Computed values

gallium zinc oxide (amorphous, 1 Ga per 5 Zn), Zn atom (bonded to 4 O; 2.30 Å from the defect) at an O vacancy (charge 0; the missing O was bonded to 1 Ga and 3 Zn; nearest metals Ga at 1.4 Å, Zn at 1.7 Å, Zn at 2.0 Å, Zn at 2.3 Å and Zn at 3.4 Å)
functional: HSE06 on r2SCAN geometries
remark: such values missed their lab check; a learned potential made the glass; the sign means little, as η is near 1
C_Q (e²qQ/h) of ⁶⁷Zn: 22.3 MHz

In-Ga-Zn oxide (amorphous, 3:2:1 metal atomic ratio), Zn atom (bonded to 5 O; 3.06 Å from the defect) at an O vacancy with one H 2.9 Å away (charge -1; as H on metal; the missing O was bonded to 1 In, 1 Ga and 2 Zn; the metals nearest to the vacant site are Ga at 1.7 Å, In at 1.9 Å, Zn at 2.2 Å, Zn at 2.3 Å and In at 3.6 Å)
functional: LAK on r2SCAN geometries
remark: such values missed their lab check; a learned potential made the glass; it may ionize in a larger cell; metals trap two of the electrons, and in HSE06 such forms are almost never as stable as charge +1
C_Q (e²qQ/h) of ⁶⁷Zn: -11.5 MHz

In-Ga-Zn oxide (amorphous, 2:1:2 metal atomic ratio), Zn atom (neighbours O at 1.93, 1.95 and 1.99 Å; H at 1.65 Å; nearest metal Zn at 2.73 Å; 1.65 Å from the defect) at an O vacancy holding one H (charge -1; as H on metal; the missing O was bonded to 2 In and 2 Zn; nearest metals In at 2.0 Å, Zn at 2.0 Å, In at 2.1 Å, Zn at 2.3 Å and Ga at 3.4 Å)
functional: HSE06 on r2SCAN geometries
remark: such values missed their lab check; a learned potential made the glass; it may ionize in a larger cell; metals trap two of the electrons, and in HSE06 such forms are almost never as stable as charge +1
C_Q (e²qQ/h) of ⁶⁷Zn: 14.5 MHz
asymmetry parameter of the nuclear quadrupole interaction: 0.72

amorphous InGaZnO4 (cooled at 3 K/ps), Zn atom (bonded to 4 O; 2.40 Å from the defect) at interstitial H (charge +1; as a hydroxyl; nearest metals Zn at 2.3 Å, Zn at 2.4 Å, Zn at 2.5 Å, Ga at 2.6 Å and In at 2.9 Å)
functional: DFT (r2SCAN)
remark: such values missed their lab check; a learned potential made the glass; includes a lasting rearrangement of the glass
C_Q (e²qQ/h) of ⁶⁷Zn: 16.8 MHz
asymmetry parameter of the nuclear quadrupole interaction: 0.67

In-Ga-Zn oxide (amorphous, 2:1:3 metal atomic ratio), Zn atom (neighbours O at 1.96, 2.04, 2.04 and 2.05 Å; nearest metal In at 3.07 Å; 2.5 Å from the defect) at interstitial H (charge +1; as a hydroxyl; nearest metals Zn at 2.5 Å, Zn at 2.5 Å, Zn at 2.6 Å, In at 2.7 Å and In at 3.2 Å)
functional: HSE06 on r2SCAN geometries
remark: such values missed their lab check; a learned potential made the glass; includes a lasting rearrangement of the glass
C_Q (e²qQ/h) of ⁶⁷Zn: -15.9 MHz
asymmetry parameter of the nuclear quadrupole interaction: 0.52

amorphous Ga-Zn oxide (Ga:Zn = 2:1), Zn atom (neighbours O at 1.97, 2.00 and 2.02 Å; H at 1.69 Å; nearest metal Zn at 2.91 Å; 1.69 Å from the defect) at an O vacancy holding one H (charge -1; as H on metal; the missing O was bonded to 2 Ga and 2 Zn; nearest metals Ga at 1.8 Å, Zn at 2.1 Å, Zn at 2.1 Å, Ga at 2.4 Å and Ga at 3.3 Å)
functional: LAK on r2SCAN geometries
remark: such values missed their lab check; a learned potential made the glass; metals trap two of the electrons; includes a lasting rearrangement of the glass
C_Q (e²qQ/h) of ⁶⁷Zn: -16.0 MHz
asymmetry parameter of the nuclear quadrupole interaction: 0.65

gallium zinc oxide (amorphous, 1 Ga per 2 Zn), Zn atom (bonded to 4 O; 3.24 Å from the defect) at an O vacancy with one H 4.0 Å away (charge -1; as H on metal; the missing O was bonded to 1 Ga and 2 Zn; the metals nearest to the vacant site are Zn at 1.4 Å, Zn at 1.7 Å, Ga at 2.1 Å, Ga at 3.1 Å and Zn at 3.2 Å)
functional: LAK on r2SCAN geometries
remark: such values missed their lab check; a learned potential made the glass; metals trap two of the electrons, and in HSE06 such forms are almost never as stable as charge +1
C_Q (e²qQ/h) of ⁶⁷Zn: -22.0 MHz

indium zinc oxide (amorphous, 1 In per 2 Zn), Zn atom (bonded to 4 O; 3.38 Å from the defect) at an O vacancy (charge 0; the missing O was bonded to 2 In and 2 Zn; nearest metals Zn at 1.7 Å, In at 2.1 Å, In at 2.1 Å, Zn at 2.7 Å and Zn at 3.3 Å)
functional: HSE06 on r2SCAN geometries
remark: such values missed their lab check; a learned potential made the glass; it may ionize in a larger cell
C_Q (e²qQ/h) of ⁶⁷Zn: 14.3 MHz

In-Ga-Zn oxide (amorphous, 1:4:1 metal atomic ratio), Zn atom (bonded to 5 O; 3.93 Å from the defect) at interstitial H (charge +1; as a hydroxyl; nearest metals Zn at 2.5 Å, Ga at 2.5 Å, Ga at 2.6 Å, Zn at 2.6 Å and Ga at 2.7 Å)
functional: LAK on r2SCAN geometries
remark: such values missed their lab check; a learned potential made the glass
C_Q (e²qQ/h) of ⁶⁷Zn: -28.2 MHz

gallium zinc oxide (amorphous, 5 Ga per 1 Zn), Zn atom (bonded to 4 O; 3.49 Å from the defect) at an O vacancy holding one H (charge +1; as H on metal; the missing O was bonded to 2 Ga and 1 Zn; nearest metals Ga at 1.7 Å, Zn at 2.0 Å, Ga at 2.5 Å, Ga at 2.8 Å and Ga at 3.2 Å)
functional: HSE06 on r2SCAN geometries
remark: such values missed their lab check; a learned potential made the glass
C_Q (e²qQ/h) of ⁶⁷Zn: 44.3 MHz

In-Ga-Zn oxide (amorphous, 1:1:4 metal atomic ratio), Zn atom (bonded to 4 O; 3.07 Å from the defect) at interstitial H (charge -1; as H on metal; nearest metals Zn at 1.6 Å, Ga at 2.2 Å, Ga at 2.6 Å, Ga at 3.0 Å and Zn at 3.1 Å)
functional: HSE06 on r2SCAN geometries
remark: such values missed their lab check; a learned potential made the glass; usually not the lowest form at this charge; includes a lasting rearrangement of the glass
C_Q (e²qQ/h) of ⁶⁷Zn: 20.0 MHz

In-Ga-Zn oxide (amorphous, 5:1:6 metal atomic ratio), Zn atom (bonded to 4 O; 3.15 Å from the defect) at an O vacancy holding one H (charge -1; as H on metal; the missing O was bonded to 2 In and 2 Zn; nearest metals Zn at 1.8 Å, In at 1.9 Å, In at 1.9 Å, Zn at 2.5 Å and Zn at 3.1 Å)
functional: LAK on r2SCAN geometries
remark: such values missed their lab check; a learned potential made the glass; the structure isn't a minimum in HSE06; metals trap two of the electrons, and in HSE06 such forms are almost never as stable as charge +1
C_Q (e²qQ/h) of ⁶⁷Zn: -16.8 MHz

gallium zinc oxide (amorphous, 1 Ga per 1 Zn), Zn atom (bonded to 4 O and 1 H; to 4 O without the defect; 1.79 Å from the defect) at interstitial H (charge -1; as H on metal; nearest metals Zn at 1.6 Å, Zn at 1.8 Å, Ga at 3.1 Å, Ga at 3.1 Å and Zn at 3.3 Å)
functional: HSE06 on r2SCAN geometries
remark: such values missed their lab check; a learned potential made the glass; usually not the lowest form at this charge
C_Q (e²qQ/h) of ⁶⁷Zn: 5.1 MHz

In-Ga-Zn oxide (amorphous, 1:3:6 metal atomic ratio), Zn atom (bonded to 5 O; to 4 O without the defect; 3.98 Å from the defect) at interstitial H (charge -1; as a hydroxyl; nearest metals Zn at 2.6 Å, Zn at 2.6 Å, Zn at 2.6 Å, Ga at 2.7 Å and Zn at 2.7 Å)
functional: HSE06 on r2SCAN geometries
remark: such values missed their lab check; a learned potential made the glass; metals trap two of the electrons, and in HSE06 such forms are almost never as stable as charge +1; includes a lasting rearrangement of the glass; the sign means little, as η is near 1
C_Q (e²qQ/h) of ⁶⁷Zn: -13.9 MHz

In-Ga-Zn oxide (amorphous, 3:1:1 metal atomic ratio), Zn atom (bonded to 4 O; 2.28 Å from the defect) at interstitial H (charge -1; as a hydroxyl; nearest metals Zn at 2.3 Å, In at 2.5 Å, Zn at 2.5 Å, In at 2.7 Å and In at 3.0 Å)
functional: HSE06 on r2SCAN geometries
remark: such values missed their lab check; a learned potential made the glass; metals trap two of the electrons, and in HSE06 such forms are almost never as stable as charge +1; the sign means little, as η is near 1
C_Q (e²qQ/h) of ⁶⁷Zn: 12.3 MHz

indium zinc oxide (amorphous, 1 In per 3 Zn), Zn atom (bonded to 4 O; 3.72 Å from the defect) at an O vacancy with one H 3.7 Å away (charge -1; as H on metal; the missing O was bonded to 4 Zn; the metals nearest to the vacant site are Zn at 1.3 Å, Zn at 1.7 Å, Zn at 1.7 Å, Zn at 2.8 Å and In at 3.3 Å)
functional: DFT (r2SCAN)
remark: such values missed their lab check; a learned potential made the glass; it may ionize in a larger cell; metals trap two of the electrons, and in HSE06 such forms are almost never as stable as charge +1; includes a lasting rearrangement of the glass
C_Q (e²qQ/h) of ⁶⁷Zn: -17.5 MHz
asymmetry parameter of the nuclear quadrupole interaction: 0.66

amorphous In-Zn oxide (In:Zn = 1:5), Zn atom (bonded to 4 O; 3.22 Å from the defect) at interstitial H (charge -1; as H on metal; nearest metals Zn at 1.7 Å, In at 1.9 Å, Zn at 2.7 Å, Zn at 2.8 Å and Zn at 3.0 Å)
functional: DFT (r2SCAN)
remark: such values missed their lab check; a learned potential made the glass; usually not the lowest form at this charge; includes a lasting rearrangement of the glass
C_Q (e²qQ/h) of ⁶⁷Zn: 22.0 MHz
asymmetry parameter of the nuclear quadrupole interaction: 0.26

amorphous In-Zn oxide (In:Zn = 5:1), Zn atom (bonded to 5 O at 1.96 to 2.15 Å), defect-free, quenched sample 6
functional: LAK on r2SCAN geometries
remark: such values missed their lab check; a learned potential made the glass; the sign means little, as η is near 1
C_Q (e²qQ/h) of ⁶⁷Zn: 10.4 MHz

amorphous In-Ga-Zn oxide (In:Ga:Zn = 4:1:1), Zn atom (bonded to 5 O; to 4 O without the defect; 3.02 Å from the defect) at an O vacancy holding two H (charge +2; as one H on metal and a hydroxyl; the missing O was bonded to 3 In and 1 Zn; nearest metals In at 2.1 Å, In at 2.3 Å, Zn at 2.3 Å, In at 2.6 Å and Ga at 3.3 Å)
functional: LAK on r2SCAN geometries
remark: such values missed their lab check; a learned potential made the glass
C_Q (e²qQ/h) of ⁶⁷Zn: 14.4 MHz

In-Ga-Zn oxide (amorphous, 3:1:2 metal atomic ratio), Zn atom (bonded to 5 O; 3.77 Å from the defect) at interstitial H (charge +1; as a hydroxyl; nearest metals Zn at 2.5 Å, In at 2.5 Å, In at 2.8 Å, In at 2.9 Å and Ga at 2.9 Å)
functional: LAK on r2SCAN geometries
remark: such values missed their lab check; a learned potential made the glass
C_Q (e²qQ/h) of ⁶⁷Zn: 28.0 MHz